Simulation summary

crystal; space group; case; theory; result
Zn2SnS4 (zinc tin sulfide); I-42m; (101) slab; r2SCAN; valence band maximum below the vacuum level 6.6 eV
InAl2As3; Cc; (101) surface; r2SCAN+rVV10; surface energy per unit area 0.9 J m-2